Calculated properties

According to PBEsol, FePt₄Pd intermetallic (P4/mmm) has a density of states N(E) averaged over approximately E_F ± 0.2 eV of 1.314 states/eV per atom, a spin polarization near the Fermi level of 5.05 %, a G_Hill of 80.81 GPa, a polycrystalline Young's modulus (Hill) of 218.9 GPa, a C11 of 433.8 GPa and a C12 of 138.1 GPa.

According to HISS, a neutral Sr-on-La antisite in SrLa2Ni9 (R-3m) (36-atom cell) has a density of states N(E) averaged over approximately E_F ± 0.4 eV of 0.276 states/eV per atom, a spin polarization near the Fermi level of 20.18 % and a maximum spin magnetic moment on a single atom of 0.708 μB.

According to HSE06, a neutral bismuth interstitial in AgCuBiO₄ (silver copper bismuth oxide) (Imma) (28-atom cell, μ_i = μ_i(pure element)) (remark: doubtful: it includes the strain energy of another functional's geometry) has a formation energy E_f of 0.34 eV.

According to HSE06, tellurium on the calcium site in powellite (calcium molybdate) (substituted fraction x = 1/8) (remark: doubtful) has a substitution energy E_sub of 9.02 eV.

According to MS-B86bl, the (110) surface of W5Cr (C2/m) (8.9 Å film) has a workfunction of 3.84 eV.

At the r2SCAN level, rhodium on the iridium site in Ir₂CuZn₅ intermetallic (I4/mmm) (substituted fraction x = 1/8) shows a density of states N(E) averaged over approximately E_F ± 0.4 eV of 0.322 states/eV per atom.

According to HSEsol, NaSr₂Ta₃O₉ (sodium strontium tantalum oxide) (P3̄m1) has a density of states N(E) averaged over approximately E_F ± 0.4 eV of 0.167 states/eV per atom.

At the SevenNet-0 (machine-learned potential) level, gallium on the zinc site (6-fold site) in Cu₂ZnO₄ (copper zinc oxide) (R3m) (substituted fraction x = 1/4) shows a substitution energy E_sub of -2.09 eV.

According to HSE06, neutral antisite niobium on the tantalum sublattice in TiTaNbRu₃ intermetallic (P4mm) (24-atom cell, μ_i = μ_i(pure element)) (remark: doubtful: it includes the strain energy of another functional's geometry) has a formation energy E_f of 0.41 eV.

At the LDA level, TiBr2I (Cmcm) shows a density of states N(E) averaged over approximately E_F ± 0.4 eV of 1.190 states/eV per atom and a maximum spin magnetic moment on a single atom of 0.152 μB.

At the PET-OMat-S (machine-learned potential) level, neutral hydrogen at an interstitial site in Cr₃GaHfSe₈ (chromium gallium hafnium selenide) (R3m) (26-atom cell, μ_i = μ_i(pure element)) shows a formation energy E_f of 0.66 eV.

According to PBEsol, the (112̄0) surface plane of Mn₄ZnGaC₂ (manganese zinc gallium carbide) (P6̄m2) (4.3 Å thick layer) has a nearest-neighbor distance averaged over all atoms of 2.028 Å, a film thickness t from the outermost nuclear positions of 2.876 Å and a separation of the closest pair of atoms of 1.847 Å.

According to HSE06, the (112̄0) surface plane of KAcSeTe (R3m) (4.6 Å thick layer) has an electron affinity χ of 2.15 eV.

According to r2SCAN+D3(BJ), a two-dimensional (2D) nanosheet of ordered Mg₀.₅Cd₀.₅I₂ (P2/m) (1L) has a cleavage energy of 0.18 J m-2.

According to r2SCAN+D3(BJ), arsenic on the tellurium site (site 1 of 2) in W₃S₄Te₂ (Cm) (substituted fraction x = 1/6) has a substitution energy E_sub of 0.45 eV.

At the PET-OMat-S (machine-learned potential) level, MnRu₅ intermetallic (P2/m) shows an elastic Debye temperature θ_D of 484.6 K.